Calculated properties

## RbCdAsO<sub>4</sub> in No. 11
r2SCAN results
field gradient Vzz (As): 3.86 ×10²¹ V/m²
field gradient's asymmetry (As): 0.17
quadrupole coupling size (As): 29.0 MHz
highest NQR line (As): 14.6 MHz

## Sc<sub>3</sub>Mg<sub>3</sub>Rh<sub>2</sub> in No. 189
r2SCAN results
states at the Fermi level: 0.62 per eV per atom

## Sc<sub>5</sub>Ge<sub>2</sub> in No. 15
r2SCAN results
electrons per atom (filled shells, Sc 3d): 1.8
band centre from the Fermi level (filled shells, Sc 3d): -1.35 eV
electrons per atom (filled shells, Ge 4s): 1.4
band centre from the Fermi level (filled shells, Ge 4s): -8.81 eV
electrons per atom (filled shells, Ge 4p): 3.5
band centre from the Fermi level (filled shells, Ge 4p): -2.60 eV

## Ba<sub>2</sub>YCu<sub>2</sub>CoO<sub>7</sub> in No. 47
r²SCAN+U results
gap slope with pressure: -17.0 meV/GPa
computed gap slope with log volume: 1.90 eV
computed least direct gap slope with log volume: -1.48 eV
log moment slope with log volume: 0.04
hydrostatic bulk modulus: 111 GPa

## Cs<sub>3</sub>NaRe<sub>6</sub>(CN)<sub>6</sub>S<sub>8</sub> in No. 53
r²SCAN shifted to the HSE06 gap results
refractive index at 589 nm (along a): 2.42
refractive index at 589 nm (along b): 2.40
refractive index at 589 nm (along c): 2.38

## Sc<sub>2</sub>Pt<sub>2</sub>Ga<sub>3</sub>Ge in No. 8
r2SCAN results
reflectance (450 nm): 49 %
reflectance (550 nm): 53 %
reflectance (633 nm): 54 %
reflectance (650 nm): 54 %

## Sc<sub>6</sub>NS<sub>2</sub> in No. 14
r2SCAN results
states at the Fermi level: 0.75 per eV per atom

## Y2NiPtO6 in P21/c
r²SCAN+U shifted to the HSE06 gap results
refractive index at long wavelengths: 2.25
electronic permittivity: 5.06
refractive index at 589 nm: 2.33
birefringence at long wavelengths: 0.064
birefringence at 589 nm: 0.072
Abbe number: 22